At the LDA on r²SCAN+rVV10 geometries level, FE ZrO2(111) (Pca2_1) between (111)-oriented platinum plates with no voltage across them (6 cation layers thick, fcc Pt strained to match the film, abrupt interfaces, single domain, polarization referenced to cubic fluorite) (remark: the same calculation in r2SCAN+rVV10 missed its lab check; includes any change in the interface's bonding) shows a change in the electron barrier on polarization switching (pointing away from the electrode minus toward it) of 0.08 eV. According to RPBE on r²SCAN+rVV10 geometries, a shorted capacitor of polar (Pca21) ZrO2 (111) between Al(111) electrodes (6 cation planes thick, fcc Al strained to fit the film, abrupt single-domain model, polarization counted from cubic fluorite) (remark: the same calculation in r2SCAN+rVV10 missed its lab check; includes any change in the interface's bonding) has a change in the electron barrier on polarization switching (pointing away from the electrode minus toward it) of -0.11 eV. According to r²SCAN+rVV10, tetragonal (P4mm) PbTiO3(001) sandwiched between RuO2-terminated SrRuO3(001) electrodes under short-circuit conditions (single-domain PbO-terminated slab, 25 cation layers thick, cubic perovskite SrRuO3 constrained to the slab's in-plane lattice, abrupt contacts) (remark: this method missed its lab check; carriers spilled into the film in r2SCAN+rVV10, so barriers and fields reflect a pinned band edge, not the interface; includes any change in the interface's bonding) has a change in the electron barrier on polarization switching (pointing away from the electrode minus toward it) of 1.40 eV, a change in the electron barrier on polarization switching (pointing away from the electrode minus toward it, scaled to a thick film) of 1.69 eV and an effective screening length of 0.082 Å. At the PBEsol with a finer k-mesh on r²SCAN+rVV10 geometries level, a short-circuited Ru(0001)/wurtzite Al0.67Sc0.33N(0001)/Ru(0001) capacitor (film thickness 6 cation layers, ordered zigzag chains of the minor cation, hcp Ru constrained to the film's in-plane lattice, abrupt junctions, one domain) (remark: the same calculation in r2SCAN+rVV10 missed its lab check; the film is so thin that its interfaces distort its middle; includes any change in the interface's bonding) shows a change in the electron barrier on polarization switching (pointing away from the electrode minus toward it) of -0.45 eV. At the LDA on r²SCAN+rVV10 geometries level, a TiN(001)/P4mm-PbTiO3(001)/TiN(001) capacitor under short-circuit boundary conditions (16 cation planes thick, ending in TiO2 below and PbO above, rock-salt TiN strained to fit the film, abrupt single-domain model, at the bottom electrode) (remark: the same calculation in r2SCAN+rVV10 missed its lab check; the electrode is strained by up to 8.1%; sensitive to the k-mesh; carriers spilled into the film in r2SCAN+rVV10, so barriers and fields reflect a pinned band edge, not the interface; includes any change in the interface's bonding) shows a change in the electron barrier on polarization switching (pointing away from the electrode minus toward it) of 0.30 eV. According to r²SCAN+rVV10, a wurtzite AlN(0001) thin film sandwiched between NiSi2(110) electrodes under short-circuit conditions (t = 8 cation planes, NiSi2 (C1, fluorite) strained to film, abrupt, single-domain) (remark: this method missed its lab check; an electrode reconstructed; includes any change in the interface's bonding) has a change in the electron barrier on polarization switching (pointing away from the electrode minus toward it) of -0.68 eV, a change in the electron barrier on polarization switching (pointing away from the electrode minus toward it, scaled to a thick film) of -0.67 eV and an effective screening length of -0.022 Å. At the PBEsol with a finer k-mesh on r²SCAN+rVV10 geometries level, a shorted capacitor of wurtzite Al0.67Sc0.33N (0001) on Ti-ended TiN(111) and under Ru(0001) (8 cation planes thick, ordered alloy with zigzag chains of the rarer cation, rock-salt TiN and hcp Ru strained to fit the film, abrupt single-domain model, at the top electrode) (remark: the same calculation in r2SCAN+rVV10 missed its lab check; the bottom electrode is strained by up to 5.6%; includes any change in the interface's bonding) shows a change in the electron barrier on polarization switching (pointing away from the electrode minus toward it) of -0.04 eV. At the r²SCAN+rVV10 level, a short-circuited TiN(111)/AlN(0001)/TiN(111) capacitor with a wurtzite film and Ti-terminated electrodes (monodomain ferroelectric 6 cation layers thick, rocksalt-structured TiN strained to be commensurate with it, sharp interfaces) (remark: this method missed its lab check; the film is so thin that its interfaces distort its middle; sensitive to spin; includes any change in the interface's bonding) shows a change in the electron barrier on polarization switching (pointing away from the electrode minus toward it) of -0.31 eV, a change in the electron barrier on polarization switching (pointing away from the electrode minus toward it, scaled to a thick film) of -0.31 eV and an effective screening length of -0.010 Å. At the LDA on r²SCAN+rVV10 geometries level, a zero-bias junction of FE Hf0.5Zr0.5O2(001) (Pca2_1) with Nb-terminated NbN(111) on both sides (t_FE = 8 cation layers, ordered cations, B1-NbN strained to the FE lattice, abrupt monodomain model, P vs. cubic fluorite) (remark: the same calculation in r2SCAN+rVV10 missed its lab check; an electrode reconstructed; a band edge may be pinned at the Fermi level; includes any change in the interface's bonding) shows a change in the electron barrier on polarization switching (pointing away from the electrode minus toward it) of 0.47 eV. At the PBEsol with a finer k-mesh on r²SCAN+rVV10 geometries level, polar o-phase (Pca21) Hf0.5Zr0.5O2(001) with VN(110) top and bottom contacts shorted together (8 cation planes thick, ordered alloy, rock-salt VN strained to fit the film, single domain, polarization counted from cubic fluorite) (remark: the same calculation in r2SCAN+rVV10 missed its lab check; the electrode is strained by up to 6.4%; an electrode reconstructed; an interface reacted; includes any change in the interface's bonding) shows a change in the electron barrier on polarization switching (pointing away from the electrode minus toward it) of 0.28 eV. At the TASK on r²SCAN+rVV10 geometries level, a shorted PbTiO3-based FeCAP (P4mm phase, (001) orientation) with Pd(001) electrodes (16 cation planes thick, ending in TiO2 below and PbO above, fcc Pd strained to fit the film, abrupt single-domain model, at the bottom electrode) (remark: the same calculation in r2SCAN+rVV10 missed its lab check; carriers spilled into the film in r2SCAN+rVV10, so barriers and fields reflect a pinned band edge, not the interface; includes any change in the interface's bonding) shows a change in the electron barrier on polarization switching (pointing away from the electrode minus toward it) of 1.34 eV. At the TASK on r²SCAN+rVV10 geometries level, a shorted PbTiO3-based FeCAP (P4mm phase, (001) orientation) with Pt(001) electrodes (9 cation planes thick, ending in TiO2, fcc Pt strained to fit the film, abrupt single-domain model) (remark: the same calculation in r2SCAN+rVV10 missed its lab check; the film is so thin that its interfaces distort its middle; a band edge is near the Fermi level in r2SCAN+rVV10, so carriers may spill into the film; includes any change in the interface's bonding) shows a change in the electron barrier on polarization switching (pointing away from the electrode minus toward it) of 0.70 eV. At the PBEsol with a finer k-mesh on r²SCAN+rVV10 geometries level, a zero-bias junction of FE ZrO2(111) (Pca2_1) with N-terminated WN(0001) on both sides (6 cation layers thick, NiAs-type WN strained to match the film, abrupt interfaces, single domain, polarization referenced to cubic fluorite) (remark: the same calculation in r2SCAN+rVV10 missed its lab check; an electrode reconstructed; includes any change in the interface's bonding) shows a change in the electron barrier on polarization switching (pointing away from the electrode minus toward it) of 0.83 eV. According to r²SCAN+rVV10, tetragonal (P4mm) BaTiO3(001) sandwiched between MoO2-terminated SrMoO3(001) electrodes under short-circuit conditions (single-domain BaO-terminated slab, 17 cation layers thick, cubic perovskite SrMoO3 constrained to the slab's in-plane lattice, abrupt contacts) (remark: this method missed its lab check; carriers spilled into the film in r2SCAN+rVV10, so barriers and fields reflect a pinned band edge, not the interface; includes any change in the interface's bonding) has a change in the electron barrier on polarization switching (pointing away from the electrode minus toward it) of 0.56 eV, a change in the electron barrier on polarization switching (pointing away from the electrode minus toward it, scaled to a thick film) of 0.80 eV and an effective screening length of 0.104 Å. According to spin-polarized r²SCAN+rVV10 on geometries relaxed without spin, tetragonal (P4mm) BaTiO3(001) sandwiched between RuO2-terminated SrRuO3(001) electrodes under short-circuit conditions (BaO-terminated film of 17 cation planes under -1% biaxial strain, cubic perovskite SrRuO3 electrodes coherently strained to the film, sharp interfaces, monodomain) (remark: the same calculation in r2SCAN+rVV10 missed its lab check; sensitive to spin; a band edge is near the Fermi level in r2SCAN+rVV10, so carriers may spill into the film; includes any change in the interface's bonding) has a change in the electron barrier on polarization switching (pointing away from the electrode minus toward it) of 0.89 eV. At the LDA on r²SCAN+rVV10 geometries level, a zero-bias junction of FE Hf0.5Zr0.5O2(001) (Pca2_1) with Ti-terminated TiN(111) on both sides (8 cation planes thick, ordered alloy, rock-salt TiN strained to fit the film, abrupt single-domain model, polarization counted from cubic fluorite, with Ti in place of all the outermost cations at its top interface, at the top electrode) (remark: the same calculation in r2SCAN+rVV10 missed its lab check; sensitive to spin; includes any change in the interface's bonding) shows a change in the electron barrier on polarization switching (pointing away from the electrode minus toward it) of 0.53 eV.